Computed values

- Hf$_2$GaSb$_3$ (P-4m2, no. 115): WC V/N 22 Å3/atom